Calculated properties

formula	space group	system	theory	result
Co3 Cu2 Ni2	R3m, No. 160	-	PBEsol	DOS within ~0.4 eV of E<sub>F</sub> 0.981 states/eV per atom; DOS spin polarization near E<sub>F</sub> -58.43 %; highest spin moment of any atom 1.659 μB
Ca4Pt3	R-3m	(10-11) surface, 8.3 Å film	r2SCAN	DOS within ~0.2 eV of E<sub>F</sub> 0.546 states/eV per atom